Simulation summary

- monoclinic Al₃InP₂Sb₂ (space group Cm): PET-OMat-S+D3(BJ) (machine-learned potential) average volume per atom 26 Å3/atom
- cubic AuMn (space group Pm3̄m), neutral V_Mn, 32-atom simulation cell, Mn-rich chemical potentials: r²SCAN (remark: doubtful: it includes the strain energy of another functional's geometry) formation energy E_f 0.9 eV